With r2SCAN meta-GGA, we obtain for GeBi2S2Te2 (#119) (at 6 GPa) a ΔV/V_0 of -9.287 %. In experiments on AuIn (phase not stated), the band gap is 0 eV (a metal, no gap). With r2SCAN meta-GGA, we obtain for AuIn (#65) a calculated E_gap of 0.00 eV. With PET-OMat-S (machine-learned potential), we obtain for Ga5AlSb6 (#146) a V/N of 30.1 Å³/atom. With rSCAN, we obtain for ordered W0.25Mo0.75N (#12) (+2.4% biaxial strain in the (100) plane) a density of states N(E) averaged over approximately E_F ± 0.2 eV of 0.399 states/eV per atom.